[RPBE] CoNb3S6 (0001) (space group P6322): DFT-RPBE adsorption energy E_ad of molecularly adsorbed CO2 = -0.15 eV
[RPBE] orthorhombic barium digermanide (210): DFT-RPBE adsorption energy E_ad of molecularly adsorbed CO2 = -0.16 eV